Computed values

Q: What does DFT (r2SCAN) give for a Ga atom (bonded to 4 O; 3.17 Å from the defect) at an O vacancy holding one H (charge +1; as H on metal; the missing O was bonded to 2 In and 1 Zn; nearest metals In at 2.0 Å, In at 2.1 Å, Zn at 2.2 Å, Zn at 3.1 Å and Ga at 3.2 Å) in amorphous InGaZnO4 with a low mass density of 5.24 g cm⁻³ (remark: not checked against measurements; a learned potential made the glass; without the cell's charged background, about 0.2 eV higher per unit of positive charge; with the core hole its sign may differ)?
A: The initial-state Ga 1s core-level binding energy shift relative to the Ga average in the defect-free film is 0.06 eV and the defect-induced initial-state shift in the Ga 1s binding energy of the same atom is 0.15 eV.

Task: estimate the HSE06 (partly with r²SCAN force constants) + T-matrix and Boltzmann transport result for In on Si's site in 4H-SiC (space group P63mc) (4H polytype, hexagonal (h) Si site, charge -1, no free-carrier scattering, 1e20 defects/cm³, averaged over directions) (remark: the same calculation in r2SCAN missed its lab check on dopants that give free carriers; the defect's scattering is probably a little low; from a small supercell, whose images affect the defect strongly).
Answer: phonon thermal conductivity at 200 K 261 W/(m K), phonon thermal conductivity at 400 K 133 W/(m K) and phonon thermal conductivity at 600 K 93.3 W/(m K)

Task: estimate the RPBE ΔSCF on r²SCAN+rVV10 geometries result for a surface Co atom (bonded to 7 Si, and to Cl of the adsorbate; 0.5 Å below the adsorbate-free surface's top heavy atom) beside reacted Si2Cl6 (split into Cl5Si2 (on Co) and Cl (on Co and Si)) on bare CoSi2(111), ending in a Si-Co-Si trilayer (coverage 0.91 per nm²) (remark: its lab check passed, but had no case like this; other products may be lower).
Answer: Co 2p3/2 CLS relative to the substrate component -0.30 eV

Q: What does r²SCAN on r²SCAN+rVV10 geometries give for a surface Cu atom (bonded to O; 2.8 Å below the adsorbate-free surface's top heavy atom) beside the adsorbed product of the step HfCl4 → HfCl3* + Cl* on pristine Cu2O (111) facet (adsorbate coverage of 0.81 per nm²) (remark: another termination may be more stable; the surface is metastable, as it has a lower form; the product may have lower forms; less sure, as electrons probably drifted into a level that the hole pulls down)?
A: The Cu Bader charge (core-hole state, incl. hole charge) is 0.73 e.

Task: estimate the DFT (r2SCAN) result for an O atom (bonded to 2 In and 2 Ga; 3.04 Å from the defect) at interstitial H (charge +1; as a hydroxyl; nearest metals Ga at 2.3 Å, In at 2.5 Å, Ga at 2.7 Å, Ga at 2.8 Å and In at 3.1 Å) in amorphous In-Ga oxide (In:Ga = 1:2) (remark: not checked against measurements; a learned potential made the glass; without the cell's charged background, about 0.2 eV higher per unit of positive charge; with the core hole its sign may differ).
Answer: initial-state O 1s core-level binding energy shift relative to the O average in the defect-free film -0.02 eV and defect-induced initial-state shift in the O 1s binding energy of the same atom 0.16 eV

Q: What does harmonic transition-state theory on RPBE//rev-vdW-DF2 give for CHF2* → CF2* + H* on Rh(111)?
A: The lg(k_fwd/s⁻¹) at 200 °C is 8.0, the lg(k_fwd/s⁻¹) at 300 °C is 8.7, the lg(k_fwd/s⁻¹) at 400 °C is 9.2 and the 300 °C reverse rate constant per site at unit coverages, log10(k/s⁻¹) is 6.3.

Q: What does r²SCAN-D4/SMD//B3LYP-D4 give for aqueous Ge-H bond hydrolysis in Ge(GeH3)2(OH)-H (a Ge model cluster) (extra explicit H2O: 3, medium: pure water, mechanism: direct with no adduct) (remark: this method missed its lab check; ωB97M-V's barriers for Ge and SiGe are far above those from measured etch rates)?
A: The effective activation Gibbs energy at 25 °C (maximum rise above the lowest preceding minimum, reactants included) is 134.7 kJ mol⁻¹ and the log10 k (Eyring, per bond, k in s⁻¹, 25 °C, pure water) is -10.8.

Task: estimate the binary-encounter-Bethe (BEB) theory on Hartree-Fock orbitals with an ωB97M-V threshold result for gaseous FeOCl (name: chlorooxoiron) (remark: not checked against measurements; its ionization threshold is unsure; Hartree-Fock's electronic state may differ from DFT's; a ground state's spin is unsure).
Answer: Maxwellian EII rate coefficient at kT_e = 2 eV 1e-16 m³/s, Maxwellian EII rate coefficient at kT_e = 3 eV 1e-15 m³/s, Maxwellian EII rate coefficient at kT_e = 5 eV 7.9e-15 m³/s and Maxwellian EII rate coefficient at kT_e = 10 eV 4.5e-14 m³/s

Q: What does r²SCAN+rVV10 give for wurtzite Al0.67Sc0.33N with Lu on 16.7% of the cation sites (stress-free, one quasi-random Al24Sc16Lu8N48 cell, single domain)?
A: The piezoelectric tensor component e33 at fixed internal coordinates is -0.43 C m⁻², the piezoelectric tensor component e33, internal-displacement contribution is 3.58 C m⁻² and the clamped-ion C33 is 327 GPa.

Q: What does scalar-relativistic r²SCAN give for an isolated neutral H–Te atom pair (lowest electronic state found, unrestricted calculation)?
A: The S² expectation value at an internuclear distance of 0.25 Å is 0.76, the S² expectation value at an internuclear distance of 0.3 Å is 0.76, the S² expectation value at an internuclear distance of 0.35 Å is 0.76, the S² expectation value at an internuclear distance of 0.4 Å is 0.76, the S² expectation value at an internuclear distance of 0.45 Å is 0.76 and the S² expectation value at an internuclear distance of 0.5 Å is 0.76.

Q: What does LAK on r²SCAN geometries give for an O atom (bonded to 1 In and 2 Ga; 3.37 Å from the defect) at interstitial H (charge -1; as a hydroxyl; nearest metals In at 2.5 Å, In at 2.6 Å, In at 2.6 Å, Ga at 2.9 Å and In at 3.0 Å) in amorphous multicomponent oxide with In, Ga and Zn cations in a mole ratio of 1:2:1 (remark: such values missed their lab check; a learned potential made the glass; it may ionize in a larger cell; metals trap two of the electrons, and in HSE06 such forms are almost never as stable as charge +1; includes a lasting rearrangement of the glass)?
A: The C_Q(¹⁷O) is -4.07 MHz.

Task: estimate the DFT-PBEsol result for wz-AlN with O impurities on 6.25% of anion lattice sites, compensated by vacancies on 2.08% of cation lattice sites ((0001) thin film biaxially strained by -3%, Al47N45O3 simulation cell) (remark: not checked against measurements).
Answer: a 3.021 Å and lattice constant c 5.058 Å

Q: What does DFT (r2SCAN) give for Al substituting for W at the (211) twin boundary in C11b WSi2 (one impurity atom per 0.85 nm²) (remark: not checked against measurements)?
A: The energy change on moving the solute from a substitutional site in bulk WSi2 to the most stable segregation site is -1.54 eV.

Task: estimate the PBEsol ΔSCF on r²SCAN+rVV10 geometries result for a surface Si atom (bonded to 3 N, and to C of the adsorbate; 0.3 Å below the adsorbate-free surface's top heavy atom; one of 2 alike) beside intact adsorbed AlMe3 on β-Si3N4 (0001) surface without adsorbates (adsorbate coverage of 0.67 per nm²) (remark: its lab check passed, but had no case like this; the surface is metastable, as it has a lower form; at best metastable, as a reacted form is lower).
Answer: E_B(Si 2p3/2) (adsorbate-free surface E_vac = 0, calibrated to one experimental line) 106.65 eV and Si 2p3/2 CLS relative to the substrate component -0.08 eV

Q: What does RPBE at r²SCAN's lattice give for a nearest-neighbor Va_Al–N_O pair in alpha-aluminum(III) oxide (space group R-3c, #167) (charge state +4, C1 symmetry)?
A: The smallest bond length r(N–O) at the defect centre is 1.212 Å.

Q: What does optB88-vdW//rev-vdW-DF2 give for the reaction CH3CH(CH3)NCHCH3* → CH3CH(CH3)NCCH3* + H* on Al/Ni-terminated NiAl(110) (remark: the same calculation in rev-vdW-DF2 missed its lab check)?
A: The activation energy from the adsorbed reactant is 0.72 eV and the TS energy vs. gas-phase reactant is -0.38 eV.

Q: What does r²SCAN on HSE06 geometries give for the point defect Va_Zr in hafnium zirconate (space group Pc, #7) (polar orthorhombic phase, Hf and Zr in alternate (001) planes, charge -1, spin 1/2, about C1 symmetry, nucleus: Hf with 7 O at 2.05 to 2.32 Å, 4.18 Å from the atom with the most spin) (remark: the state is in doubt)?
A: The site spin magnetisation (Voronoi-cell integration) is 0.000 electrons.

Q: What does transition-state theory on optB88-vdW//r²SCAN+rVV10 give for the reaction SiHCl3 → SiHCl2* + Cl* on bare Si(100), with buckled dimers (p(2×2)) (1.18 nm² cell, gas at 10 Pa) (remark: r2SCAN+rVV10 missed its lab check on sticking probabilities; a lower path may exist)?
A: The Arrhenius activation energy for reaction from the adsorbed state (250 °C) is 0.23 eV, the log10 of the rate constant from the adsorbed state in s⁻¹ at 250 °C is 9.6, the base-10 logarithm of the reverse rate coefficient in s⁻¹ at 250 °C is -8.2 and the log10 γ (γ = reaction probability per collision) at 250 °C is -2.1.

Task: estimate the rev-vdW-DF2 result for the reaction CHCHCHCCCHO* + O* → CCHCHCCCHO* + OH* on Ir(211).
Answer: breaking C-H bond distance at the TS 1.42 Å, d_TS(H-O), forming bond 1.18 Å, imaginary frequency of the transition state (magnitude, rigid slab) 1262 1/cm, net Bader charge of the adsorbate at the transition state -1.40 e and ZPE(TS) − ZPE(reactant state) -0.16 eV

Q: What does DFT (r2SCAN) give for fluorine at the Σ9 (114)[1-10] symmetric tilt grain boundary in bcc tungsten (one impurity atom per 0.85 nm²) (remark: only its sign was checked against measurements)?
A: The ΔW_sep per solute atom (Rice-Wang), solute at the most stable site of either fracture surface, negative for embrittlement is -3.82 eV and the ΔW_sep per unit area with the solute on its preferred fracture surface, at the most stable site is -0.72 J/m2.

Task: estimate the a mean-field microkinetic model on RPBE//rev-vdW-DF2 (worse than guessing on published processes) result for thermal ALD of Ru on Ru(0001) from Ru(EtCp)2, then O2, then H2 (doses: 10 Pa for 2 s then 100 Pa for 10 s then 100 Pa for 10 s, with 5 s purges) (remark: this model missed its lab check; the model has no sink for the precursor's carbon, so any that stays limits growth; etching; that may be false, as this functional puts deposition too far uphill; etching may be this functional's error).
Answer: net Ru loading per cycle at T = 400 °C -1.1 atoms/nm²

Task: estimate the hybrid DFT (HSE06) result for a vacancy of Ge next to a vacancy of Si in zinc-blende SiGe (space group F-43m) (an ordered alloy, charge -3, spin 1/2, about C1 symmetry) (remark: sensitive to the k-mesh).
Answer: sum of Ge atomic spin populations 0.65 electrons and sum of Si atomic spin populations 0.35 electrons

Q: What does r²SCAN + Landauer transport give for the fcc Cu(111) / 4 atomic planes of fcc Al(111) / fcc Cu(111) junction (stacking sequence from the bottom, 9:7:9 surface-cell match, coherency strain at most 1%, relative azimuthal rotation of close-packed rows between neighbours 19° then 19°, untwinned leads of identical orientation) (remark: this method missed its lab check on sharp joins of pure metals; an idealized interface)?
A: The Sharvin-corrected specific resistance is 0.228 fΩ m², the mean reflection coefficient for electrons is 20.3 % and the Landauer conductance per unit area is 0.8910 ×10¹⁵ S/m².

Q: What does HSE06 on r²SCAN geometries give for a metal with a share of the trapped electrons at an O vacancy (charge 0) in amorphous Ga-Zn oxide (Ga:Zn = 1:1) (remark: such values missed their lab check; a learned potential made the glass)?
A: The largest magnitude of the ⁷¹Ga quadrupole coupling constant C_Q over 10 sites where the metal is Ga is 39.3 MHz and the 1σ spread of the ⁷¹Ga NQCC (C_Q, absolute value) across 10 Ga-occupied sites is 7.5 MHz.